Calculated properties

crystal & system & theory & remark & result \\
\hline
a free-standing (0001) film of 2 cation layers cut from wurtzite (P63mc) ZnO & 2×2 cell, with 2 × (F⁻ added on the positive face and H⁺ added on the negative face) per 36 Å² cell & r²SCAN+rVV10 & not checked against measurements & polar displacement in the film's middle as a share of the bulk's (along the bulk's direction) 100 %; polar displacement of the cations relative to the anions in the film's middle (in-plane magnitude) 0.030 Å; polar displacement of the cations relative to the anions in the film's middle (toward the positive face) 0.625 Å \\
a-InGaZnO₄ & O atom (bonded to 2 In and 1 Zn; 3.03 Å from the defect) at an O vacancy holding one H (charge +1; as H on metal; the missing O was bonded to 1 In, 1 Ga and 1 Zn; nearest metals In at 1.9 Å, Ga at 2.3 Å, Zn at 2.4 Å, In at 2.8 Å and In at 3.4 Å) & LAK on r²SCAN geometries & such values missed their lab check; a learned potential made the glass & quadrupole coupling C_Q of ¹⁷O 4.81 MHz \\